Calculated properties

| formula | theory | stretched Ta-N bond length in the TS geometry (bond breaking) [Å] | magnitude of the imaginary vibrational wavenumber at the saddle point, slab kept rigid [cm-1] | Bader charge on the adsorbate in the transition state (net) [e] | zero-point energy correction to the forward activation energy [eV] |
|---|---|---|---|---|---|
| Ta(CH3O)4(NH)* dissociation into Ta(CH3O)4* + NH* on the nitrogen-terminated (10-11) surface of ε-TaN | rev-vdW-DF2 | 2.64 | 264 | -1.06 | -0.05 |